Simulation summary

compound	case	functional	remark	segregation energy from a substitutional site in bulk MoSi2 (negative if bound) (most stable site) [eV]
Al replacing Mo at the coincidence heterointerface of the tetragonal polymorph of MoSi2, (110) face, and the N-terminated (0001) face of WC-prototype TaN	one solute atom per 0.71 nm², matched at 4:9 surface cells, rotated by 0.1°, TaN strained by 2.8% and 2.5%	r²SCAN	not checked against measurements; an idealized interface, with no sites tried inside the TaN; a lower, rearranged form isn't counted; may not be fully relaxed	-4.15